First-principles data

Task: estimate the r2SCAN result for an O atom (bonded to 1 In and 3 Ga; 3.70 Å from the defect) at an O vacancy (charge +2; the missing O was bonded to 3 In and 1 Zn; nearest metals In at 2.2 Å, In at 2.3 Å, In at 2.6 Å, Zn at 2.7 Å and Ga at 3.1 Å) in amorphous InGaZnO4 (cooled at 3 K/ps) (remark: not checked against measurements; a learned potential made the glass; without the cell's charged background, about 0.2 eV higher per unit of positive charge; with the core hole its sign may differ).
Answer: initial-state O 1s core-level shift (CLS) from the mean O binding energy in the defect-free film -0.04 eV and defect-induced initial-state shift in the O 1s binding energy of the same atom 0.21 eV